PtTa (space group Pmma, No. 51) by DFT (PBEsol) → vt (polycrystal) 2.482 km s⁻¹, θD^el 328.2 K
ZnAgAsO₄ (space group I-4, No. 82) by DFT (PBEsol) (remark: doubtful) → orientationally averaged effective hole mass (harmonic average) 2.194 m_0
ScBaSiF (space group P4/nmm, No. 129) by hybrid DFT (HSE06) → average volume per atom 25.2 Å³/atom
B2 KH, -2.4% equibiaxial strain in (001) by PET-OMat-S+D3(BJ) (machine-learned potential) (remark: without LO-TO splitting) → ω_max(Γ) 500 cm^-1